Cu2Ti3Sb(PO4)6 (R3); r²SCAN+U; average Bader volume of Cu: 14.6 Å^3; average Bader volume of Ti: 7.1 Å^3; average Bader volume of Sb: 8.6 Å^3; average Bader volume of P: 2.8 Å^3; average Bader volume of O: 15.5 Å^3
BiPtBa₂N (#123); r²SCAN+rVV10; average Bader volume of Ba: 26.9 Å^3; average Bader volume of Pt: 27.9 Å^3; average Bader volume of Bi: 44.3 Å^3; average Bader volume of N: 13.7 Å^3
LaSc2Mg3 (P4/mmm); r2SCAN meta-GGA; average Bader volume of La: 32.5 Å^3; average Bader volume of Sc: 19.2 Å^3; average Bader volume of Mg: 28.0 Å^3
SnIn₁₄Zn (#123); r2SCAN meta-GGA; average Bader volume of Zn: 20.9 Å^3; average Bader volume of In: 25.9 Å^3; average Bader volume of Sn: 28.0 Å^3
GaZn₂Sc₂ (#127); r2SCAN meta-GGA; average Bader volume of Sc: 12.5 Å^3; average Bader volume of Zn: 21.0 Å^3; average Bader volume of Ga: 23.9 Å^3
ReEuBa₂O₆ (#225); r2SCAN meta-GGA; average Bader volume of Ba: 23.6 Å^3; average Bader volume of Eu: 15.1 Å^3; average Bader volume of Re: 9.5 Å^3; average Bader volume of O: 13.6 Å^3
PaCs₂SI₅ (#107); r²SCAN+rVV10; average Bader volume of Cs: 41.0 Å^3; average Bader volume of Pa: 20.5 Å^3; average Bader volume of S: 40.4 Å^3; average Bader volume of I: 49.7 Å^3
YPt2Cu (P4/mmm); r2SCAN meta-GGA; average Bader volume of Y: 12.5 Å^3; average Bader volume of Pt: 20.7 Å^3; average Bader volume of Cu: 12.9 Å^3
AlAu₄Ti₃ (#139); r2SCAN meta-GGA; average Bader volume of Ti: 10.7 Å^3; average Bader volume of Au: 23.8 Å^3; average Bader volume of Al: 7.5 Å^3
Pt₁₄CrMo (#123); r2SCAN meta-GGA; average Bader volume of Mo: 11.8 Å^3; average Bader volume of Cr: 9.2 Å^3; average Bader volume of Pt: 15.8 Å^3
In₃PtPd₂Mg₃ (#189); r2SCAN meta-GGA; average Bader volume of Mg: 6.0 Å^3; average Bader volume of Pd: 24.3 Å^3; average Bader volume of Pt: 31.3 Å^3; average Bader volume of In: 22.4 Å^3
BiCm₃O₇ (#63); r2SCAN meta-GGA; average Bader volume of Bi: 13.1 Å^3; average QTAIM atomic volume of Cm: 17.4 Å^3; average Bader volume of O: 14.2 Å^3